Computed values

Compound; Space group; Case; Method; Remark; Result
gaseous SiCl4; -; name: silicon tetrachloride; binary-encounter-Bethe (BEB) theory on G0W0 levels//ωB97X-D3(BJ); not checked against measurements; "electron-impact ionization rate coefficient (Maxwellian electrons, kT = 2 eV) 1.9e-16 m³/s; electron-impact ionization rate coefficient (Maxwellian electrons, kT = 3 eV) 2.2e-15 m³/s; electron-impact ionization rate coefficient (Maxwellian electrons, kT = 5 eV) 1.8e-14 m³/s; electron-impact ionization rate coefficient (Maxwellian electrons, kT = 10 eV) 1e-13 m³/s"
cubic O3Y2; Ia-3; V_O-Ge_Y, charge +3, on the Y site with 6 O at 2.25 to 2.33 Å, atom: Ge with 4 O at 1.79 to 1.84 Å, part of the defect; PBEsol ΔSCF on r2SCAN geometries; such values missed their lab check; core-level Ge 2p binding-energy shift (relative to Ge on Y's site at charge +1) 0.48 eV
amorphous InGaZnO_x (In/Ga/Zn molar ratio 2/3/1); -; "O atom (bonded to 2 In and 2 Ga; 2.77 Å from the defect) at an O vacancy (charge +2; the missing O was bonded to 1 In and 2 Ga; nearest metals Ga at 2.4 Å, In at 2.5 Å, Ga at 3.4 Å, In at 3.4 Å and Ga at 3.4 Å)"; LAK on r2SCAN geometries; "such values missed their lab check; a learned potential made the glass; includes a lasting rearrangement of the glass; the sign means little, as η is near 1"; quadrupole coupling C_Q of ¹⁷O 2.49 MHz
CTi; Fm-3m; vacancy-mediated Be diffusion, on the C sublattice, in a pair with one C vacancy; r2SCAN meta-GGA; this method missed its lab check; activation energy of diffusion at a fixed vacancy concentration 1.97 eV
Cl on Al3Ti(110), Al-terminated and precovered with 11.4 Cl adatoms/nm²; -; in-plane cell area 1.4 nm²; rev-vdW-DF2; "the surface itself rearranges; the layer rearranges into a lower form than its reference; an adsorbed state may be short-lived; may include a further rebuilding of the surface"; shortest bond from adsorbate Cl to surface Al 2.38 Å
pristine GaN (10-10) facet; -; "surface Ga atom (bonded to 3 N, and to Cl of the adsorbate; level with the adsorbate-free surface's top heavy atom; one of 2 alike) beside intact adsorbed AlCl3, surface coverage 1.01 nm⁻²"; HSE06 ΔSCF on r2SCAN+rVV10 geometries; "its lab check passed, but had no case like this; at best metastable, as a reacted form is lower"; core-level Ga 2p3/2 binding-energy shift (relative to the substrate's own line) 0.34 eV
low-density a-SiO2; -; one NO molecule, energetically preferred site in one glass model, centered 3.03 Å from the nearest atom of the unperturbed network, closest approach N–O at 2.90 Å; r2SCAN+rVV10; "not checked against measurements; the glass is a bond-switching model; the search can miss sites where the gas takes an electron or reacts"; "solution energy (from the free gas, negative if bound) -0.32 eV; zero-point correction to the solution energy 0.03 eV"
gas-phase conversion of ZrF4 to ZrBrF3 via protonolysis by HBr with release of HF; -; -; PW6B95-D3(BJ)//ωB97X-D3(BJ); "the same calculation in ωB97M-V missed its lab check on activation energies; the saddle lies below the separated products"; activation enthalpy at 298 K (from separated reactants, singlet path) 18.1 kJ/mol
HfO2; Pca2_1; Zr_Hf-Ta_Hf, charge -1, spin 1, about C1 symmetry, nucleus: Ta with 7 O at 2.12 to 2.30 Å, part of the defect and with the most spin; PBEsol on HSE06 geometries; "transition-metal guests' couplings missed their lab check; the electron may be partly the host's own; the orbital term is left out, and may be large; the isotropic part lacks core polarization"; axial ¹⁸¹Ta hyperfine coupling b (A∥ = a + 2b) 14.0 MHz
Al2Pt; Fm-3m; free-standing 2.92 nm thick (110) film, 14-layer slab at 300 K, current in the [1-10] direction; RPBE on rescaled r2SCAN geometries; not checked against measurements; "ballistic conductance per width (Fermi level shifted by -0.2 eV) 25.6 G₀/nm; ballistic conductance per width (Fermi level shifted by -0.1 eV) 26.1 G₀/nm; ballistic conductance per width (Fermi level shifted by +0.1 eV) 25.7 G₀/nm; ballistic conductance per width (Fermi level shifted by +0.2 eV) 26.6 G₀/nm"
ZrSiO4; I41/amd; Ir on Si's site; DD-RSH-CAM; -; "distance from the Ir atom to its nearest neighbour, O (charge 0) 1.84 Å; displacement of the Ir atom from the lattice site (charge 0) 0.01 Å; distance from the Ir atom to its nearest neighbour, O (charge -1) 1.88 Å; displacement of the Ir atom from the lattice site (charge -1) 0.08 Å; distance from the Ir atom to its nearest neighbour, O (charge -2) 1.93 Å; displacement of the Ir atom from the lattice site (charge -2) 0.54 Å"
α-In2Se3-type In2S3 bilayer with AbBcA BaCcB stacking and the fourfold-coordinated cations of both layers away from the interface; -; under a normal load of 1 GPa, stacking sequence read from the bottom, uppercase = anion; HSE06 on r2SCAN+rVV10 geometries; "not checked against measurements; a layer's own planes slip at some shifts, so it may keep its form only by symmetry"; "valence band maximum relative to the vacuum above (at 0.39 of the way from Γ to K) -5.871 eV; share of the valence band maximum on layer 1 from the bottom 50 %; share of the valence band maximum on layer 2 from the bottom 50 %; conduction band minimum relative to the vacuum above (at Γ) -4.048 eV; share of the conduction band minimum on layer 1 from the bottom 53 %; share of the conduction band minimum on layer 2 from the bottom 47 %"
bare wurtzite ZnO(10-10); -; ordered monolayer of the alcohol C18H38O (R-OH → RO* + H*, R = octadecyl, H* on a surface anion), 3.98 × 10¹⁴ molecules/cm², 2 per cell; r2SCAN+rVV10 on rev-vdW-DF2 geometries; "this kind of calculation missed its lab check; such changes were mostly too negative; protons moved, so the layer isn't quite the equation's product"; change in work function on coating (the step in the vacuum level, with no band bending) -0.86 eV
Si3H8_ads → SiH3SiHSiH3_ads + H_ads on silicon-terminated Mo5Si3(110); -; -; harmonic transition-state theory on rev-vdW-DF2; "this method missed its lab check on barriers; it probably has a faster way to split; a reactant or product has no intact minimum"; log10 of the backward rate constant in s⁻¹ (300 °C, per site at unit coverages) 1.7
near-interface V_N in a pseudomorphic Al0.5Ga0.5N/GaN(0001) heterostructure; -; 3.6 Å inside GaN from its N-polar (000-1) interface with Al0.5Ga0.5N (interface 2), bonded to 4 Ga; HSE06 hybrid DFT; "one site in one model; this method missed its lab check"; "transition level above valence band of Al0.5Ga0.5N (+1/0) 3.38 eV; transition level below conduction band of Al0.5Ga0.5N (+1/0) 0.77 eV; transition level above valence band of GaN (0/-1) 3.17 eV; transition level below conduction band of GaN (0/-1) 0.04 eV; transition level above valence band of Al0.5Ga0.5N (0/-1) 3.45 eV; transition level below conduction band of Al0.5Ga0.5N (0/-1) 0.70 eV"
zinc-blende GaP; -; Te_P-Mg_Ga, charge 0, atom: Ga with 3 P at 2.33 to 2.34 Å and 1 Te at 2.61 Å, 2.6 Å from the defect; PBEsol ΔSCF on r2SCAN geometries; "such values missed their lab check, which had only other elements; one k-point can split like atoms by about 0.3 eV"; core-level Ga 2p binding-energy shift (relative to the perfect crystal) 0.21 eV